r²SCAN predicts that the lanthanum nickel silver antimonide La₂Ni₄AgSb₃ (No. 115) has a mean Bader charge (La) of 1.55 e, a mean Bader charge (Ni) of -0.36 e, a mean Bader charge (Ag) of -0.31 e and a mean Bader charge (Sb) of -0.45 e. r²SCAN predicts that AgAlCr4S8 (F-43m) has a mean electron effective mass of 0.91 electron masses. r²SCAN predicts that the zirconium nickel germanide Zr₂Ni₆Ge (No. 164) has a permittivity at 633 nm (ε1) of -3.8 and a permittivity at 633 nm (ε2) of 27. r²SCAN predicts that La₂AgSn₈ intermetallic (No. 123) has a colour CIELAB (L*) of 88, a colour CIELAB (a*) of 0.00, a colour CIELAB (b*) of 5 and a colour CIELAB (C*) of 5. r²SCAN+U gives K₂VF₅·H₂O (No. 15) an electron density of states mass of 19 m_e, an effective density of conduction states at 300 K of 2.1e+21 per cm³, a distance to the next conduction band of its spin of 0.00 eV, a distance to the conduction bottom of the other spin of 1.25 eV, a hole density of states mass of 17 m_e and an effective density of valence states at 300 K of 1.7e+21 per cm³. r²SCAN gives Ti₄Pt₂Zn₅ intermetallic (No. 10) a mean Bader charge (Ti) of 1.20 e, a mean Bader charge (Pt) of -1.36 e and a mean Bader charge (Zn) of -0.42 e. r²SCAN predicts that Y3Sc5S8 (R-3m) has a bulk modulus of 103 GPa. r²SCAN+rVV10 gives Sn6AsTe3Se2 (C2/m) a plasma frequency of 3.81 eV, a rms Fermi velocity of 7.44 ×10⁵ m/s, a resistivity times mean free path of 26.8 ×10⁻¹⁶ Ω m², a lowest plasma frequency of 3.61 eV, a highest plasma frequency of 4.05 eV and a resistivity times mean free path along best axis of 23.8 ×10⁻¹⁶ Ω m².